Calculated properties

Calculations on hexagonal ScV$_{2}$N$_{2}$Br (P$\bar{6}$m2) (uniaxial strain ∥ [1$\bar{1}$00]: +1.5%) with DFT (PBEsol) yield a D(E) averaged from about 0.2 eV below to about 0.2 eV above E$_{F}$ of 0.703 states/eV per atom, an E$_{strained}$ − E$_{unstrained}$ of 2.237 meV/atom and a uniaxial stress (+ tensile, − compressive) of 3.757 GPa.
With rVV10, we obtain for trigonal TiSnTe$_{4}$ (P3m1) a D(E) averaged from about 0.2 eV below to about 0.2 eV above E$_{F}$ of 0.640 states/eV per atom.
With AM05, we obtain for orthorhombic CrWN$_{2}$ (Imm2) a D(E) averaged from about 0.2 eV below to about 0.2 eV above E$_{F}$ of 0.620 states/eV per atom, an average electron speed at the Fermi level of 3.077 10⁵ m/s, a spin polarization around the Fermi energy of 14.86 % and a highest spin moment of any atom of 0.954 μ_B.
Calculations on hexagonal In$_{2}$SbBr (P$\bar{6}$m2) (at 4 GPa) with PBEsol+D3(BJ) yield a D(E) averaged from about 0.2 eV below to about 0.2 eV above E$_{F}$ of 0.374 states/eV per atom.
With r²SCAN+rVV10, we obtain for rhombohedral InSbTe$_{3}$ (R3m) (remark: doubtful) a D(E) averaged from about 0.2 eV below to about 0.2 eV above E$_{F}$ of 0.115 states/eV per atom.
With DFT-LDA, we obtain for orthorhombic PdAu$_{2}$ (Cmcm) a D(E) averaged from about 0.2 eV below to about 0.2 eV above E$_{F}$ of 0.326 states/eV per atom.
With TPSS, we obtain for tetragonal NbMoCo$_{6}$ (P4/mmm) a D(E) averaged from about 0.2 eV below to about 0.2 eV above E$_{F}$ of 0.666 states/eV per atom, a spin polarization around the Fermi energy of -1.48 % and a highest spin moment of any atom of 0.485 μ_B.
With GFN1-xTB (tight binding), we obtain for rhombohedral ordered Ge$_{0.5}$Si$_{1.5}$C$_{3}$ (R3m) (at 1 GPa) a D(E) averaged from about 0.2 eV below to about 0.2 eV above E$_{F}$ of 0.162 states/eV per atom.
Calculations on hexagonal Sc$_{2}$AlAs$_{3}$ (P$\bar{6}$m2) with optB88-vdW yield a D(E) averaged from about 0.2 eV below to about 0.2 eV above E$_{F}$ of 0.189 states/eV per atom.
Calculations on rhombohedral FeInGaO$_{4}$ (R3m) with DFT (r2SCAN) (remark: not the ground state) yield a D(E) averaged from about 0.2 eV below to about 0.2 eV above E$_{F}$ of 0.265 states/eV per atom, a spin polarization around the Fermi energy of -88.39 % and a highest spin moment of any atom of 3.482 μ_B.
Calculations on cubic TiNbRh$_{4}$ (F$\bar{4}$3m) with TPSS yield a D(E) averaged from about 0.2 eV below to about 0.2 eV above E$_{F}$ of 1.439 states/eV per atom.
With TPSS, we obtain for orthorhombic NbNH (Pmn2$_{1}$) a D(E) averaged from about 0.2 eV below to about 0.2 eV above E$_{F}$ of 0.711 states/eV per atom.
With DFT (PBEsol), we obtain for Li2NiAlO4 (C2/m) (+0.75% biaxial strain in the (001) plane) a D(E) averaged from about 0.2 eV below to about 0.2 eV above E$_{F}$ of 0.232 states/eV per atom, a spin polarization around the Fermi energy of 99.84 %, a highest spin moment of any atom of 0.736 μ_B, an E$_{strained}$ − E$_{unstrained}$ of 0.613 meV/atom and an average of the two in-plane principal stresses (tension taken as positive) of 1.936 GPa.
Calculations on hexagonal FeTaS$_{4}$ (P$\bar{6}$m2) with DFT-LDA yield a D(E) averaged from about 0.2 eV below to about 0.2 eV above E$_{F}$ of 0.672 states/eV per atom, a spin polarization around the Fermi energy of -14.44 % and a highest spin moment of any atom of 1.350 μ_B.
With DFT (PBE), we obtain for Ru4SiPd (P-6m2) (on the lattice of Ru4SiGe) a D(E) averaged from about 0.2 eV below to about 0.2 eV above E$_{F}$ of 1.392 states/eV per atom, a spin polarization around the Fermi energy of 1.79 % and a highest spin moment of any atom of 0.540 μ_B.
Calculations on tetragonal EuNi$_{2}$As$_{2}$ (I4/mmm) (-0.8% (001) biaxial strain) with DFT (PBE) (remark: doubtful) yield a D(E) averaged from about 0.2 eV below to about 0.2 eV above E$_{F}$ of 0.933 states/eV per atom and a spin polarization around the Fermi energy of 44.70 %.
Calculations on tetragonal CaPd$_{2}$Si$_{2}$ (I4/mmm) with DFT (PBEsol) yield a D(E) averaged from about 0.2 eV below to about 0.2 eV above E$_{F}$ of 0.520 states/eV per atom, a direction-averaged Drude plasma frequency of 5.256 eV, a free-carrier plasma energy in the ab plane of 5.186 eV, a Drude plasma frequency for light polarized along c of 5.394 eV, an orientation-averaged ρλ product of 10.79 10⁻¹⁶ Ω m² and a basal-plane resistivity scaling figure of merit (ρ$_{0λ}$) of 10.37 10⁻¹⁶ Ω m².
With PBE+D3(BJ), we obtain for NbSTe (P-6m2) (on the lattice of ReSTe) a D(E) averaged from about 0.2 eV below to about 0.2 eV above E$_{F}$ of 1.004 states/eV per atom.
Calculations on trigonal SnTa$_{4}$C$_{3}$Ge$_{2}$ (P3m1) with DFT (PBE) yield a D(E) averaged from about 0.2 eV below to about 0.2 eV above E$_{F}$ of 0.498 states/eV per atom.
With DFT (PBE), we obtain for tetragonal Zr$_{2}$Ag (I4/mmm) a D(E) averaged from about 0.2 eV below to about 0.2 eV above E$_{F}$ of 0.658 states/eV per atom and an average electron speed at the Fermi level of 4.088 10⁵ m/s.
With TPSS, we obtain for hexagonal TaPbS$_{2}$ (P6$_{3}$/mmc) (remark: doubtful) a D(E) averaged from about 0.2 eV below to about 0.2 eV above E$_{F}$ of 0.359 states/eV per atom.
Calculations on Cu3Au-type Pt$_{3}$Sn with SCAN yield a D(E) averaged from about 0.2 eV below to about 0.2 eV above E$_{F}$ of 0.294 states/eV per atom and an average electron speed at the Fermi level of 3.370 10⁵ m/s.
With MS2, we obtain for SrPt2BiP (I4mm) a D(E) averaged from about 0.2 eV below to about 0.2 eV above E$_{F}$ of 0.496 states/eV per atom.
With DFT (PBEsol), we obtain for TaW2CN2 (Amm2) a D(E) averaged from about 0.2 eV below to about 0.2 eV above E$_{F}$ of 0.328 states/eV per atom.
Calculations on orthorhombic ZrWC$_{2}$ (Pmm2) (uniaxial strain ∥ [001]: -3%) with DFT-LDA yield a D(E) averaged from about 0.2 eV below to about 0.2 eV above E$_{F}$ of 0.699 states/eV per atom, an average electron speed at the Fermi level of 3.189 10⁵ m/s, an E$_{strained}$ − E$_{unstrained}$ of 12.60 meV/atom and a uniaxial stress (+ tensile, − compressive) of -12.18 GPa.
Calculations on cubic MnFe$_{3}$ (Pm$\bar{3}$m) (+0.5% (001) biaxial strain) with DFT (PBEsol) (remark: doubtful) yield a D(E) averaged from about 0.2 eV below to about 0.2 eV above E$_{F}$ of 1.599 states/eV per atom, an average electron speed at the Fermi level of 2.814 10⁵ m/s, an E$_{strained}$ − E$_{unstrained}$ of 0.570 meV/atom and an average of the two in-plane principal stresses (tension taken as positive) of 1.911 GPa.
With DFT-LDA, we obtain for monoclinic AgP$_{2}$VSe$_{6}$ (C2) a D(E) averaged from about 0.2 eV below to about 0.2 eV above E$_{F}$ of 0.495 states/eV per atom, a spin polarization around the Fermi energy of 99.93 % and a highest spin moment of any atom of 1.765 μ_B.
With DFT (r2SCAN), we obtain for PtNiGeSi (P21/m) a D(E) averaged from about 0.2 eV below to about 0.2 eV above E$_{F}$ of 0.351 states/eV per atom.
With r²SCAN+SOC, we obtain for trigonal Pb$_{3}$CGe$_{2}$ (P3m1) a D(E) averaged from about 0.2 eV below to about 0.2 eV above E$_{F}$ of 0.192 states/eV per atom.
Calculations on tetragonal TiTaNb$_{2}$N$_{4}$ (P4/mmm) (at 3 GPa) with DFT (r2SCAN) yield a D(E) averaged from about 0.2 eV below to about 0.2 eV above E$_{F}$ of 0.427 states/eV per atom.
With PBE+D3(BJ), we obtain for Au4CuIn2Sn (Pmm2) a D(E) averaged from about 0.2 eV below to about 0.2 eV above E$_{F}$ of 0.352 states/eV per atom.
Calculations on tetragonal LiLaAg$_{2}$ (P4/mmm) with rSCAN yield a D(E) averaged from about 0.2 eV below to about 0.2 eV above E$_{F}$ of 0.644 states/eV per atom and an average electron speed at the Fermi level of 5.304 10⁵ m/s.